When Ca on Zr's site next to a vacancy of O in monoclinic ZrO2 (P21/c) (charge -1, spin 1/2, on the O site with 3 Zr at a mean 2.09 Å, about C1 symmetry, nucleus: Ca with 6 O at 2.19 to 2.36 Å, part of the defect, 4.06 Å from the atom with the most spin) is calculated with DD-PBE0 on HSE06 geometries (remark: the isotropic part lacks core polarization), the isotropic ⁴³Ca hyperfine coupling a is -15.8 MHz and the axial ⁴³Ca hyperfine coupling b (A∥ = a + 2b) is -1.85 MHz. When the transition state of the gas-phase protolysis Ta((CH3)3CN)(N(CH3)2)3 + H2O2 → Ta((CH3)3CN)(N(CH3)2)2(OOH) + HN(CH3)2 (via the spin-singlet route) is calculated with ωB97X-D3(BJ), the Ta-N distance (breaking bond) is 2.17 Å, the Ta-N Mayer bond order (breaking bond) is 0.66, the H-O distance (breaking bond) is 1.25 Å, the H-O Mayer bond order (breaking bond) is 0.50, the Ta-O distance (forming bond) is 2.40 Å and the Ta-O Mayer bond order (forming bond) is 0.34.